First-principles data

- amorphous InGaZnO4, Zn atom (bonded to 4 O; 3.71 Å from the defect) at an O vacancy (charge 0; the missing O was bonded to 1 In and 3 Zn; nearest metals Zn at 1.6 Å, Zn at 1.8 Å, In at 1.9 Å, Zn at 2.5 Å and Ga at 3.3 Å): DFT (r2SCAN) (remark: not checked against measurements; a learned potential made the glass; with the core hole its sign may differ) Zn 1s binding energy shift without final-state effects, relative to the Zn average in the defect-free film 0.13 eV, initial-state Zn 1s core-level binding energy shift relative to the same atom in the defect-free structure -0.07 eV